| Compound | Theory | Band offset VBM(film) − VBM(substrate) [eV] | Band offset CBM(film) − CBM(substrate) [eV] |
|---|---|---|---|
| P42/mnm GeO2(100) on P-4m2 HgCdTe2(100) [zincblende (110)] | r²SCAN+rVV10 with HSE06 band edges | -3.93 | -0.614 |
| stannite Cu2CdSnTe4(001) on top of cubic MgSe(100) | r²SCAN+rVV10 with HSE06 band edges | 1.10 | -0.922 |
| tetragonal Ca2ZnN2(001) on top of cubic BN(100) | r²SCAN+rVV10 with HSE06 band edges | -0.695 | -4.89 |
| Fm-3m BaTe(100) on Fm-3m Mg2Sn(110) | r²SCAN+rVV10 with HSE06 band edges | -1.74 | 0.265 |